Calculated properties

When Ta₇Se₂S in #129 is calculated with r2SCAN+rVV10, the density ρ is 13.32 g/cm3, the E_compound − E_competing phases is 19 meV per atom and the electronic DOS g(EF) is 0.58 per eV per atom.